1. Li2GeVO5 (P4/nmm, tetragonal), neutral O vacancy, oxygen-rich environment: r2SCAN+U formation enthalpy 4.29 eV
2. YPdGa (Pnma, orthorhombic), neutral Y vacancy, yttrium-rich environment: r²SCAN formation enthalpy 3.28 eV
3. Ti4AlC3 (P63/mmc), neutral Al vacancy, Al-rich: r²SCAN formation enthalpy 2.99 eV
4. Ag3SnTe3 (R-3, rhombohedral), neutral Te vacancy, tellurium-rich environment: r2SCAN+rVV10 formation enthalpy 1.79 eV
5. perovskite SrTaO2N (I4/mcm), neutral O vacancy, O-rich: r²SCAN formation enthalpy 6.66 eV
6. Ti2WO6 (P-31m, trigonal), neutral Ti vacancy, titanium-rich environment: r²SCAN formation enthalpy 3.33 eV
7. Ag2HgSnTeSe3 (Cm, monoclinic), neutral Ag vacancy, silver-rich environment: r2SCAN+rVV10 formation enthalpy 0.45 eV
8. Li2Mn3Si3O10 (C2/c, monoclinic), neutral O vacancy, oxygen-rich environment: r2SCAN+U formation enthalpy 5.71 eV